When Pt<sub>4</sub>AlGa<sub>7</sub> [P-43m] is calculated with MACE-MPA-0 (machine-learned potential), the K<sub>0</sub> is 93 GPa.

When the (11-20) surface of MoP [P-6m2] (t<sub>film</sub> = 11.2 Å) is calculated with GGA-PBEsol, the E<sub>surf</sub> is 2.73 J/m2.

We ran r²SCAN on Ni substituting for Li (site 2 of 3) in Li6O2ClBr [P4/mmm] (1 in 18) and found that its substitutional energy is 3.07 eV.

When substitutional H on the O site (HO) (site 1 of 3) in Ta<sub>2</sub>O<sub>5</sub> [Cmmm] (substitution level 1/20) is calculated with GGA-PBEsol, the lattice parameter a is 3.836 angstrom, the unit-cell parameter b is 12.99 angstrom, the c-axis lattice parameter is 3.860 angstrom, the ⟨d⟩ from the doped site to its 2 NNs is 1.967 angstrom and the relative change in volume per atom is -0.539 %.

When a freestanding sheet of VOBr is calculated with GGA-PBEsol, the electronic density of states near the Fermi level (within about 0.4 eV) is 0.734 states/eV per atom, the spin polarization around the Fermi energy is 96.49 % and the largest atomic spin magnetic moment is 1.469 Bohr magnetons.

We ran PET-OMAD-S (machine-learned potential) on a neutral Ge vacancy (site 3 of 4) in SnGe [P3m1] (32-atom cell, Ge-rich) and found that its E<sub>form</sub> is 1.55 eV.

We ran PET-OMat-S+D3(BJ) (machine-learned potential) on the (11-20) surface of InAl<sub>2</sub>N<sub>3</sub> [P3m1] (t<sub>film</sub> = 9.8 Å) and found that its E<sub>surf</sub> is 1.89 J/m2.

When substitutional P on the O site (PO) (site 1 of 3) in a sheet of MoO<sub>3</sub> (with 8.33% phosphorus) is calculated with GGA-PBEsol (remark: doubtful), the IP is 7.56 eV.

We ran GGA-PBEsol on the (100) face of rhenium ruthenium platinum silicide (Re2RuPtSi2) [Pmn21] (5.9 Å film) and found that its E<sub>surf</sub> is 2.68 J/m2.

When substitutional Sc on the Ta site (ScTa) (site 2 of 2) in TiTaNbC<sub>3</sub> [P-3m1] (with 25% scandium) is calculated with GGA-PBEsol, the electronic density of states near the Fermi level (within about 0.4 eV) is 0.289 states/eV per atom.

We ran PBE0@PBE on a freestanding sheet of Ga<sub>4</sub>Te<sub>2</sub>SeS (remark: doubtful) and found that its IP is 6.34 eV.

When the (001) surface of CsGaS2-mC16 [C2/c] (8.3 Å film) is calculated with r²SCAN, the E<sub>surf</sub> is 0.44 J/m2.